DFT results

Crystal	System	Theory	Remark	Result
adlayer of MoCp on Mo(321)	1.67 nm² cell	rev-vdW-DF2	not checked against measurements	average formation energy per adsorbed species at 0.6 per square nanometre, referred to solid molybdenum and the gases CH<sub>4</sub> and H<sub>2</sub> 3.78 eV; average formation energy per adsorbed species at 1.2 per square nanometre, referred to solid molybdenum and the gases CH<sub>4</sub> and H<sub>2</sub> 3.60 eV; average formation energy per adsorbed species at 1.8 per square nanometre, referred to solid molybdenum and the gases CH<sub>4</sub> and H<sub>2</sub> 3.66 eV; average formation energy per adsorbed species at 2.4 per square nanometre, referred to solid molybdenum and the gases CH<sub>4</sub> and H<sub>2</sub> 3.63 eV; average formation energy per adsorbed species at 3.6 per square nanometre, referred to solid molybdenum and the gases CH<sub>4</sub> and H<sub>2</sub> 4.12 eV; average formation energy per adsorbed species at 4.2 per square nanometre, referred to solid molybdenum and the gases CH<sub>4</sub> and H<sub>2</sub> 4.34 eV
adsorbed OH on the (111) surface of rhodium	1.01 nm² cell	rev-vdW-DF2	lies above a mixture of thinner and denser layers in rev-vdW-DF2	mean energy of formation per adsorbate from H<sub>2</sub>O(g) and H<sub>2</sub>(g) at 6.0 per nm² -0.04 eV; mean energy of formation per adsorbate from H<sub>2</sub>O(g) and H<sub>2</sub>(g) at 9.9 per nm² 0.01 eV; mean energy of formation per adsorbate from H<sub>2</sub>O(g) and H<sub>2</sub>(g) at 14.9 per nm² 0.31 eV
adsorbed NH<sub>2</sub> on the (10-11) surface of ruthenium	0.93 nm² cell	optB88-vdW//rev-vdW-DF2	-	mean energy of formation per adsorbate from NH<sub>3</sub>(g) and H<sub>2</sub>(g) at 15.1 per nm² 0.02 eV
Cp/NiAl(110) (Al/Ni-terminated)	1.64 nm² cell	rev-vdW-DF2	not checked against measurements	mean energy of formation per adsorbate from CH<sub>4</sub>(g) and H<sub>2</sub>(g) at 0.6 per nm² 5.39 eV; mean energy of formation per adsorbate from CH<sub>4</sub>(g) and H<sub>2</sub>(g) at 1.2 per nm² 5.44 eV; mean energy of formation per adsorbate from CH<sub>4</sub>(g) and H<sub>2</sub>(g) at 1.8 per nm² 5.48 eV; mean energy of formation per adsorbate from CH<sub>4</sub>(g) and H<sub>2</sub>(g) at 2.4 per nm² 5.52 eV; mean energy of formation per adsorbate from CH<sub>4</sub>(g) and H<sub>2</sub>(g) at 3.0 per nm² 5.63 eV; mean energy of formation per adsorbate from CH<sub>4</sub>(g) and H<sub>2</sub>(g) at 4.3 per nm² 5.78 eV
an adlayer of acac on Al/Co-terminated CoAl(110)	0.91 nm² cell, acac: acetylacetonate	optB88-vdW//rev-vdW-DF2	not checked against measurements	mean formation energy per adsorbate at 1.1 per nm², referenced to CH<sub>4</sub>(g), H<sub>2</sub>O(g) and H<sub>2</sub>(g) 3.41 eV
overlayer of CH<sub>3</sub>C on Al-terminated RuAl(100)	1.07 nm² cell	rev-vdW-DF2	not checked against measurements	mean energy of formation per adsorbate from CH<sub>4</sub>(g) and H<sub>2</sub>(g) at 7.4 per nm² 2.75 eV; mean energy of formation per adsorbate from CH<sub>4</sub>(g) and H<sub>2</sub>(g) at 8.4 per nm² 2.79 eV
NH(ads) on Al<sub>3</sub>Sc(111), mixed Al–Sc termination	1.16 nm² cell	RPBE//rev-vdW-DF2	not checked against measurements	mean energy of formation per adsorbate from NH<sub>3</sub>(g) and H<sub>2</sub>(g) at 0.9 per nm² -0.71 eV; mean energy of formation per adsorbate from NH<sub>3</sub>(g) and H<sub>2</sub>(g) at 3.4 per nm² -0.82 eV; mean energy of formation per adsorbate from NH<sub>3</sub>(g) and H<sub>2</sub>(g) at 5.2 per nm² -0.76 eV; mean energy of formation per adsorbate from NH<sub>3</sub>(g) and H<sub>2</sub>(g) at 6.9 per nm² -0.74 eV; mean energy of formation per adsorbate from NH<sub>3</sub>(g) and H<sub>2</sub>(g) at 10.3 per nm² -0.66 eV
overlayer of CH<sub>3</sub>CH(CH<sub>3</sub>)O on Si-terminated C49-TiSi<sub>2</sub>(021) (a < c < b setting)	1.36 nm² cell	rev-vdW-DF2	not checked against measurements; a forced packing, past saturation; may be far too high, as forms that rebuild the surface were set aside	mean formation energy per adsorbate at 7.4 per nm², referenced to CH<sub>4</sub>(g), H<sub>2</sub>O(g) and H<sub>2</sub>(g) 1.92 eV
NH-covered Si-terminated (10-11) surface of hexagonal MoSi<sub>2</sub>	1.07 nm² cell	RPBE//rev-vdW-DF2	not checked against measurements; the surface itself rearranges; lies above a mixture of thinner and denser layers in rev-vdW-DF2	mean energy of formation per adsorbate from NH<sub>3</sub>(g) and H<sub>2</sub>(g) at 14.1 per nm² 0.15 eV
CH overlayer on the Si-terminated (011) face of IrSi (b < a < c axis setting)	1.57 nm² cell	optB88-vdW//rev-vdW-DF2	not checked against measurements; the surface itself rearranges	mean energy of formation per adsorbate from CH<sub>4</sub>(g) and H<sub>2</sub>(g) at 7.6 per nm² 1.70 eV; mean energy of formation per adsorbate from CH<sub>4</sub>(g) and H<sub>2</sub>(g) at 10.2 per nm² 1.81 eV; mean energy of formation per adsorbate from CH<sub>4</sub>(g) and H<sub>2</sub>(g) at 10.8 per nm² 1.89 eV; mean energy of formation per adsorbate from CH<sub>4</sub>(g) and H<sub>2</sub>(g) at 11.4 per nm² 1.95 eV; mean energy of formation per adsorbate from CH<sub>4</sub>(g) and H<sub>2</sub>(g) at 12.1 per nm² 1.99 eV; mean energy of formation per adsorbate from CH<sub>4</sub>(g) and H<sub>2</sub>(g) at 12.7 per nm² 2.08 eV
an adlayer of Cp on N-terminated ε-TaN(10-11)	1.12 nm² cell	optB88-vdW//rev-vdW-DF2	not checked against measurements; lies above a mixture of thinner and denser layers in rev-vdW-DF2	mean energy of formation per adsorbate from CH<sub>4</sub>(g) and H<sub>2</sub>(g) at 2.7 per nm² 3.93 eV
overlayer of SiH<sub>3</sub> on Si-terminated Mo<sub>5</sub>Si<sub>3</sub>(110)	1.01 nm² cell	optB88-vdW//rev-vdW-DF2	not checked against measurements	mean energy of formation per adsorbate from SiH<sub>4</sub>(g) and H<sub>2</sub>(g) at 1.0 per nm² -1.25 eV; mean energy of formation per adsorbate from SiH<sub>4</sub>(g) and H<sub>2</sub>(g) at 2.0 per nm² -1.21 eV; mean energy of formation per adsorbate from SiH<sub>4</sub>(g) and H<sub>2</sub>(g) at 3.0 per nm² -1.16 eV; mean energy of formation per adsorbate from SiH<sub>4</sub>(g) and H<sub>2</sub>(g) at 5.0 per nm² -0.93 eV; mean energy of formation per adsorbate from SiH<sub>4</sub>(g) and H<sub>2</sub>(g) at 6.0 per nm² -0.87 eV; mean energy of formation per adsorbate from SiH<sub>4</sub>(g) and H<sub>2</sub>(g) at 7.0 per nm² -0.73 eV
adsorbed CH<sub>3</sub>O on the (0001) surface of cobalt	0.85 nm² cell	optB88-vdW//rev-vdW-DF2	not checked against measurements	mean formation energy per adsorbate at 8.2 per nm², referenced to CH<sub>4</sub>(g), H<sub>2</sub>O(g) and H<sub>2</sub>(g) 0.51 eV; mean formation energy per adsorbate at 9.4 per nm², referenced to CH<sub>4</sub>(g), H<sub>2</sub>O(g) and H<sub>2</sub>(g) 0.65 eV; mean formation energy per adsorbate at 10.6 per nm², referenced to CH<sub>4</sub>(g), H<sub>2</sub>O(g) and H<sub>2</sub>(g) 0.85 eV
layer of adsorbed Zr atoms on Si-terminated ZrSi<sub>2</sub>(021) (c < a < b setting)	0.92 nm² cell	r2SCAN+rVV10//rev-vdW-DF2	not checked against measurements; the surface itself rearranges; may be too high, as it was run without spin; may be far too high, as forms that rebuild the surface were set aside	average formation energy per adsorbate at a coverage of 14.2 nm⁻², relative to bulk Zr 0.06 eV
an adlayer of CH3O on Al-terminated Al3Ti(110)	1.4 nm² cell	rev-vdW-DF2	not checked against measurements; the surface itself rearranges; may be far too high, as forms that rebuild the surface were set aside	mean formation energy per adsorbate at 12.9 per nm², referenced to CH<sub>4</sub>(g), H<sub>2</sub>O(g) and H<sub>2</sub>(g) 0.11 eV
an adlayer of MeCp on Hf/N-terminated HfN(100)	1.03 nm² cell	optB88-vdW//rev-vdW-DF2	not checked against measurements; a forced packing, past saturation; the program warned about an electronic state	mean energy of formation per adsorbate from CH<sub>4</sub>(g) and H<sub>2</sub>(g) at 4.9 per nm² 5.55 eV